compound	case	method	remark	result
beta-silicon nitride	(Hf(Si)–C(Si)) defect complex, spin state with total moment 0 μB for defect charge 0 and 1 μB for defect charge -1	HSE	such energies were too low in their lab check	vertical emission energy for recombination of a conduction band electron with the defect in charge state 0 1.49 eV; Franck-Condon photoionization energy for electron release from charge -1 3.32 eV; E_em for hole capture at q = -1 (vertical, if radiative) 2.45 eV; vertical photoionization energy for hole emission from charge state 0 4.28 eV
shorted Hf0.5Zr0.5O2-based FeCAP (Pca21 phase, (111) orientation) with Pt(111) electrodes	6 cation planes thick, ordered alloy, fcc Pt strained to fit the film, abrupt single-domain model, polarization counted from cubic fluorite, with Al in place of all the outermost cations and 1/2 O removed for each outermost cation at its top interface	r²SCAN+rVV10	not checked against measurements; an electrode reconstructed; an energy is sensitive to the k-mesh	excess energy of the P↑ state over the P↓ state 0.13 J m-2
rutile GeO2 (P42/mnm) with W on 2.08% of the Ge sites (7.5×10²⁰ cm⁻³)	periodic array of neutral dopants, at the undoped r2SCAN lattice, site symmetry mmm, no spin-orbit coupling	r²SCAN	not checked against measurements; another form is close in energy, and other methods may prefer it; dopant states pin the Fermi level, so the carrier count is an estimate	band center of the lowest majority-spin W d-derived CB state above the valence-band maximum 2.77 eV; bottom of the lowest-lying majority-spin tungsten d band in the conduction band above the valence-band edge 2.76 eV; E_top(lowest majority-spin W d, CB) − E_VBM 2.78 eV; occupancy f of the lowest W-d level in the CB (majority spin) 93 %; W character of the lowest majority spin W d-derived conduction-band level 69 %
a-InGaO (In:Ga = 3:1)	O atom (bonded to 4 In; 2.75 Å from the defect) at an O vacancy with one H 2.3 Å away (charge -1; as H on metal; the missing O was bonded to 3 In; the metals nearest to the vacant site are In at 1.3 Å, In at 2.0 Å, In at 2.5 Å, In at 3.7 Å and In at 3.8 Å)	LAK on r²SCAN geometries	such values missed their lab check; a learned potential made the glass; the structure isn't a minimum in HSE06; it may ionize in a larger cell; metals trap two of the electrons, and in HSE06 such forms are almost never as stable as charge +1	¹⁷O quadrupolar coupling constant C_Q -1.46 MHz
rutile (titania)	point defect Pd(Ti), charge +1, spin 1/2, about C1 symmetry, nucleus: Ti with 6 O at 1.80 to 2.16 Å, 2.16 Å from the atom with the most spin	r²SCAN on HSE06 geometries	a lower, rearranged state exists	spin density integrated over the atom's Voronoi cell -0.015 electrons
α-aluminium oxide	(F(O)–Ca(Al)) defect complex, charge state -2	r²SCAN	-	Bader atomic charge at a single Al site (distance to defect centre: 2.0 Å) 2.44 e; Bader atomic charge at a single Al site (distance to defect centre: 2.2 Å) 2.43 e; q_Bader(O) averaged over 2 atoms 2.4 Å from the defect center -1.63 e; Bader atomic charge at a single Al site (distance to defect centre: 2.6 Å) 1.35 e; q_Bader(O) averaged over 2 atoms 2.7 Å from the defect center -1.65 e; Bader atomic charge at a single O site (distance to defect centre: 2.8 Å) -1.66 e
gaseous SiFBrI	name: bromofluoroiodosilyl radical	G0W0@ωB97X-D3(BJ)//ωB97X-D3(BJ)	not checked against measurements	ionization energy of occupied level 13, counted from the highest, degenerate levels grouped 24.9 eV; ionization energy of occupied level 14, counted from the highest, degenerate levels grouped 37.6 eV
the reaction CF3C(O)2CHC(CF3)O* → hfac* + O* on Ir(100)	hfac: hexafluoroacetylacetonate	rev-vdW-DF2	not checked against measurements	reaction energy for separately adsorbed reactants and products -0.60 eV